[r2SCAN] MoBe2 in I4/mmm: K0 = 179 GPa
[r2SCAN] AgF2 in I4/mcm: K0 = 64 GPa
[r2SCAN] YScSb in P4/nmm: K0 = 73 GPa
[r2SCAN] Mn2Ti3SnO12 in P-421m: K0 = 233 GPa